Computed values

Q: What does DFT-r2SCAN give for W [Pm3̄n] (+2.4% biaxial strain in the (110) plane, other dimensions held)?
A: The mean nearest-neighbor separation is 2.632 Å, the shortest W–neighbor distance in the first coordination shell is 2.557 Å and the distance from W to its farthest first-shell neighbor is 3.172 Å.

Task: estimate the r2SCAN+D3(BJ) result for SrGeAs2O8 [C2/m].
Answer: formation energy per atom -1.91 eV atom⁻¹

Task: estimate the DFT-r2SCAN result for B2NP [Pmc21] (+2.4% biaxial strain in the (001) plane).
Answer: distance from P to its farthest first-shell neighbor 1.999 Å and lattice strain Δd/d_0 of the (001) planes -0.293 %

In experiments on AuCu3 (Pm-3m), the resistivity is 4 μΩ cm (atomically ordered). In experiments on AuCu3 (Pm-3m), the resistivity is 5.5 μΩ cm (equilibrium atomic order at 150 C; measurement temperature not clearly stated). In experiments on AuCu3 (ordered, Pm-3m), the electron–phonon coupling constant is 0.13 (4.2 K, ordered (annealed) alloy, point-contact lambda derived from spectra, point-contact spectroscopy).
Task: estimate the DFT-PBEsol result for AuCu3 [P63/mmc].
Answer: phonon-induced electrical resistivity parallel to the basal plane at 300 K 4.325 uOhm cm, phonon-limited resistivity along the c axis at 300 K 2.640 uOhm cm, λ_e-ph 0.178 and electronic mean free path at T = 300 K 26.18 nm